GaPd9Zr2 in P4/mmm was studied in DFT (r2SCAN), where its interband ε_2 averaged over 800–2500 nm equals 20. Within r2SCAN+rVV10, MgCdSe2 in Pmn21 is found to have an average Bader volume per Mg atom of 6.5 Å^3, an average Bader volume per Cd atom of 21.9 Å^3 and an average Bader volume per Se atom of 36.0 Å^3. Within DFT (r2SCAN), Cu2Mg3 in P-3m1 is found to have a 3d-projected local density of states at the Fermi level per eV per copper atom of 0.053. Within DFT (r2SCAN), Al4GaCu in I41/amd is found to have an ε″ (interband, 3 eV) of 23 and an ε″ (interband, 5 eV) of 4.6. Within r2SCAN+rVV10, Cs2LiHgBr5 in Cmc21 is found to have an energy above the hull (EAH) of 29 meV/atom, an atomization energy per atom of 2.73 eV/atom, a mass density of 4.53 g/cc and a heat of formation with spin-orbit effects included of -1.471 eV/atom. CdCa2P2 in Cmc21 was studied in DFT (r2SCAN), where its energy separation between the two highest valence bands equals 0.10 eV. Sn2InK2Cl7 in Imm2 was studied in r2SCAN+rVV10, where its ⟨q_Bader⟩(K) equals 0.86 e, its ⟨q_Bader⟩(In) equals 0.82 e, its ⟨q_Bader⟩(Sn) equals 1.30 e and its ⟨q_Bader⟩(Cl) equals -0.73 e. SrHgO2 in R-3m was studied in DFT (r2SCAN), where its energy separation between the two highest valence bands equals 0.00 eV.